Calculated properties

Calculations on orthorhombic CsLaCdTe3 (Cmcm, orthorhombic) with HSE12 yield a calculated maximum bandgap in the neighbourhood of the Fermi energy of 2.748 eV and a calculated gap between the highest occupied and lowest unoccupied levels of 2.748 eV.
With r²SCAN+D3(BJ), we obtain for a neutral sulfur vacancy (V_S) (site 3 of 4) in orthorhombic TaNb2MoS8 (Pmm2, orthorhombic) (24-atom simulation cell, with respect to the elemental phases) an energy of formation of 3.36 eV.
Calculations on neutral carbon in an interstitial position (C_i) in tetragonal MnPdNi2 (P4/mmm, tetragonal) (32-atom simulation cell, with respect to the elemental phases) with DFT-r2SCAN yield an energy of formation of 0.50 eV.
Calculations on a neutral palladium vacancy (V_Pd) (5-fold site) in tetragonal Y2Pd3CuGa4 (P-4m2, tetragonal) (30-atom supercell) with SOGGA yield an electronic density of states near the Fermi level (within about 0.4 eV) of 0.574 states/eV per atom.
Calculations on rhombohedral SrCaNF (R3m, rhombohedral) with DFT-r2SCAN yield an a of 3.644 Å and a cell length c of 17.79 Å.
Calculations on tetragonal La2Pd3CuAl4 (P-4m2, tetragonal) with DFT-PBEsol yield an electronic density of states near the Fermi level (within about 0.4 eV) of 0.730 states/eV per atom.
With r²SCAN+SOC, we obtain for the (101) surface of Ba5AgZn4 (P4/mmm) (11.8 Å film) an electron work function of 2.74 eV.
Calculations on orthorhombic Au8In2SnPbSb4 (Cmmm, orthorhombic) with DFT-r2SCAN yield an electronic density of states near the Fermi level (within about 0.4 eV) of 0.415 states/eV per atom and an E_mix (ref. Au4InSnSb2 and Au4InPbSb2, both I4/mmm) of -1.837 meV atom⁻¹.
With DFT-r2SCAN, we obtain for Si substituting for Ge in Sr3GeO5 (I4/mcm) (1 in 4) a calculated maximum bandgap in the neighbourhood of the Fermi energy of 3.650 eV and a calculated gap between the highest occupied and lowest unoccupied levels of 3.650 eV.
Calculations on rhombohedral InSbO3 (R3m, rhombohedral) with MACE-MPA-0 (machine-learned potential) yield a compression modulus of 64 GPa.
With DFT-r2SCAN, we obtain for an antimony dopant on a germanium site (Sb_Ge) (site 8 of 11) in monoclinic ordered Ge0.6875Si0.3125 (Cm, monoclinic) (site fraction 1/33) an a of 6.873 Å, a unit-cell edge length b of 3.980 Å, a cell length c of 25.93 Å, an average nearest-neighbor distance at the 4-coordinate dopant site of 2.602 Å and a ΔV/V (per-atom volumes) of 1.111 %.
Calculations on orthorhombic Cu2CdGeSe2S2 (Fmm2, orthorhombic) with MACE-MPA-0 (machine-learned potential) yield a compression modulus of 59 GPa.
With N12, we obtain for trigonal YZr2N3 (P-3m1, trigonal) an electronic density of states near the Fermi level (within about 0.4 eV) of 0.284 states/eV per atom.
Calculations on tetragonal CaFePN (P4/nmm, tetragonal) with r²SCAN-L yield an electronic density of states near the Fermi level (within about 0.4 eV) of 0.384 states/eV per atom.
With DFT-PBEsol, we obtain for the (010) surface of FeSeS (P21/c) (8.3 Å film) a calculated electronic band gap of 0.00 eV.
With DFT-PBEsol, we obtain for a neutral Nb-on-Ti antisite (site 3 of 3) in NbTi3O8 (Pmm2) (24-atom cell, from the pure elements) an energy of formation of 2.17 eV.
With r²SCAN+rVV10, we obtain for neutral antisite tungsten on the selenium sublattice (W_Se) (site 5 of 6) in monoclinic TaW3S2Se6 (Pm, monoclinic) (24-atom supercell) an electronic density of states near the Fermi level (within about 0.4 eV) of 0.400 states/eV per atom.
With DFT-r2SCAN, we obtain for orthorhombic RuPdO4(010) surface (Cmmm, orthorhombic) (9.5 Å thick) an electron work function of 6.55 eV.
With PBEsol0, we obtain for tetragonal Li2HgBr4 (I-4, tetragonal) a GH of 5.37 GPa, a polycrystalline Young's modulus (Hill) of 14.12 GPa, an elastic modulus C11 of 16.56 GPa, an elastic modulus C12 of 12.00 GPa, an elastic modulus C13 of 10.18 GPa and an elastic modulus C33 of 16.30 GPa.
With DFT-r2SCAN, we obtain for a magnesium dopant on an aluminum site (Mg_Al) in tetragonal Pt3Al (P4/mbm, tetragonal) (site fraction 1/8) an electronic density of states near the Fermi level (within about 0.4 eV) of 0.537 states/eV per atom.
Calculations on rhombohedral ordered Sc0.5Ga0.5N(10-10) surface (R-3m, rhombohedral) (4.5 Å thick) with DFT-HSE06 yield an electron affinity (EA) of 2.56 eV.
With DFT-r2SCAN, we obtain for tetragonal TiFe2Co5(100) surface (I4/mmm, tetragonal) (5.8 Å thick) (remark: doubtful) a surface energy γ of 2.43 J m⁻².
Calculations on triclinic Cs2Rb2Ag3AuS2Se2 (P1, triclinic) with DFT-r2SCAN (remark: doubtful: two programs disagree under PBEsol) yield a mh* (harmonic average over directions) of 0.831 m₀.
With DFT-r2SCAN, we obtain for rhombohedral RbPt2Se3 (R-3m, rhombohedral) an a of 7.430 Å and a cell length c of 20.45 Å.
Calculations on a rhenium dopant on an indium site (Re_In) in perovskite lanthanum indate (doped with 25% rhenium) with AM05 yield a cell spin magnetic moment of 2 μ_B and a largest local spin magnetic moment μ_spin of 1.552 μ_B.
With r²SCAN+SOC, we obtain for tetragonal SrMgTiPt2(100) surface (I-4m2, tetragonal) (6.4 Å thick) an electron work function of 3.48 eV.
Calculations on orthorhombic AgPSe(100) surface (Pnma, orthorhombic) (12.3 Å thick) with DFT-PBEsol yield an electron work function of 4.55 eV.
With GFN1-xTB (tight binding), we obtain for orthorhombic TaSi3C4 (Amm2, orthorhombic) an electronic density of states near the Fermi level (within about 0.4 eV) of 0.389 states/eV per atom.
With r²SCAN+rVV10, we obtain for monoclinic ordered Sn0.5Ge0.5S0.5Se0.5 (P2_1/m, monoclinic) a mh* (harmonic average over directions) of 0.326 m₀.
With SevenNet-l3i5 (machine-learned potential), we obtain for monoclinic Cs2PbSnGeTe4 (Cm, monoclinic) a vt (polycrystal) of 1.025 km/s and a θD from the mean sound velocity of 99.89 K.
With DFT-PBEsol, we obtain for Mn substituting for Pt (site 1 of 2) in Ba6Pt2PdAu (R3) (1 in 6) an electronic density of states near the Fermi level (within about 0.4 eV) of 0.702 states/eV per atom, a degree of spin polarisation around EF of -12.13 %, a cell spin magnetic moment of 3.818 μ_B and a largest local spin magnetic moment μ_spin of 3.974 μ_B.
Calculations on orthorhombic Ag2SnSe2Te(010) surface (Cmc2_1, orthorhombic) (7.5 Å thick) with HISS yield a calculated electronic band gap of 1.87 eV.